Computed values

Within DFT-r2SCAN, the (11-20) surface of ZrAgAl [P-6m2] (9.0 Å film) is found to have a vacuum work function of 4.34 eV.

A slab cut parallel to the (001) plane of TaNb2 intermetallic (about 10 Å thick) was studied in SCAN+rVV10, where its vacuum work function equals 3.80 eV.

The (110) surface plane of ruthenium palladium arsenide (RuPdAs) [F-43m] (8.1 Å film) was studied in DFT-HSE06, where its vacuum work function equals 4.73 eV.

The (110) surface plane of Ti2WAl intermetallic [Fm-3m] (6.7 Å film) was studied in DFT-r2SCAN, where its vacuum work function equals 4.60 eV.